DFT results

When the nearest metal to an H on metal at an O vacancy holding one H (charge -1; with two electrons trapped on metals) in a-InGaZnO (In:Ga:Zn = 1:4:1) is calculated with HSE06 on r2SCAN geometries (remark: such values missed their lab check; a learned potential made the glass; some sites may ionize in a larger cell; some sites include a lasting rearrangement of the glass; most sites are probably less stable than at charge +1), the average absolute value of e²qQ/h (C_Q) for ⁶⁷Zn at 6 such sites occupied by zinc is 21.8 MHz, the ⁶⁷Zn NMR quadrupolar coupling magnitude abs(C_Q), lowest of 6 Zn sites is 9.0 MHz, the highest absolute value of C_Q(⁶⁷Zn) across 6 Zn-occupied sites is 36.7 MHz, the 1σ spread in the magnitude of C_Q(⁶⁷Zn) across 6 Zn sites is 11.3 MHz, the average of abs(C_Q) for zinc-67 over the 3 sites where it is bound to 3 O and 1 H is 20.8 MHz and the average of abs(C_Q) for zinc-67 over the 3 sites where it is bound to 4 O and 1 H is 22.7 MHz.
When the nearest metal to an H on metal at an O vacancy holding one H (charge -1; with two electrons trapped on metals) in amorphous Ga-Zn oxide (Ga:Zn = 1:5) is calculated with HSE06 on r2SCAN geometries (remark: such values missed their lab check; a learned potential made the glass; some sites may ionize in a larger cell; some sites aren't minima in HSE06; most sites are probably less stable than at charge +1), the average absolute value of e²qQ/h (C_Q) for ⁶⁷Zn at 19 such sites occupied by zinc is 19.8 MHz, the ⁶⁷Zn NMR quadrupolar coupling magnitude abs(C_Q), lowest of 19 Zn sites is 10.8 MHz, the highest absolute value of C_Q(⁶⁷Zn) across 19 Zn-occupied sites is 39.5 MHz, the 1σ spread in the magnitude of C_Q(⁶⁷Zn) across 19 Zn sites is 6.9 MHz, the average of abs(C_Q) for zinc-67 over the 4 sites where it is bound to 2 O and 1 H is 16.1 MHz and the average of abs(C_Q) for zinc-67 over the 14 sites where it is bound to 3 O and 1 H is 19.5 MHz.
We ran DFT-r2SCAN on the metal atom (of those within 4 Å) whose 1s level changes most at interstitial H (charge +1) in a-InGaZnO (In:Ga:Zn = 5:1:3) (remark: such values missed their lab check; a learned potential made the glass; some sites aren't minima in HSE06; some sites include a lasting rearrangement of the glass) and found that its average absolute value of e²qQ/h (C_Q) for ⁶⁷Zn at 8 such sites occupied by zinc is 25.2 MHz, its ⁶⁷Zn NMR quadrupolar coupling magnitude abs(C_Q), lowest of 8 Zn sites is 17.0 MHz, its highest absolute value of C_Q(⁶⁷Zn) across 8 Zn-occupied sites is 46.2 MHz and its 1σ spread in the magnitude of C_Q(⁶⁷Zn) across 8 Zn sites is 10.9 MHz.
When the metal atom (of those within 4 Å) whose 1s level changes most at interstitial H (charge +1) in a-InGaZnO (In:Ga:Zn = 1:1:4) is calculated with DFT-r2SCAN (remark: such values missed their lab check; a learned potential made the glass; some sites include a lasting rearrangement of the glass), the average absolute value of e²qQ/h (C_Q) for ⁶⁷Zn at 14 such sites occupied by zinc is 24.4 MHz, the ⁶⁷Zn NMR quadrupolar coupling magnitude abs(C_Q), lowest of 14 Zn sites is 7.1 MHz, the highest absolute value of C_Q(⁶⁷Zn) across 14 Zn-occupied sites is 56.7 MHz, the 1σ spread in the magnitude of C_Q(⁶⁷Zn) across 14 Zn sites is 14.1 MHz, the mean abs(C_Q) of ⁷¹Ga for 4 sites with Ga as that atom is 14.7 MHz and the absolute ⁷¹Ga C_Q (lowest of 4 sites where that metal is Ga) is 7.6 MHz.
We ran HSE06 on r2SCAN geometries on a metal with a share of the trapped electrons at an O vacancy holding one H (charge -1; with two electrons trapped on metals) in a-InGaZnO (In:Ga:Zn = 4:2:3) (remark: such values missed their lab check; a learned potential made the glass; most sites may ionize in a larger cell; most sites are probably less stable than at charge +1) and found that its average absolute value of e²qQ/h (C_Q) for ⁶⁷Zn at 5 such sites occupied by zinc is 16.8 MHz, its ⁶⁷Zn NMR quadrupolar coupling magnitude abs(C_Q), lowest of 5 Zn sites is 12.1 MHz, its highest absolute value of C_Q(⁶⁷Zn) across 5 Zn-occupied sites is 27.3 MHz and its 1σ spread in the magnitude of C_Q(⁶⁷Zn) across 5 Zn sites is 6.1 MHz.